DFT results

intermetallic SrPtIn5 (P4/mmm) was studied in r2SCAN meta-GGA, where its stiffness matrix element C11 equals 111 GPa, its stiffness matrix element C12 equals 30.4 GPa, its stiffness matrix element C13 equals 36.0 GPa, its stiffness matrix element C33 equals 92.9 GPa, its stiffness matrix element C44 equals 25.4 GPa and its stiffness matrix element C66 equals 29.5 GPa.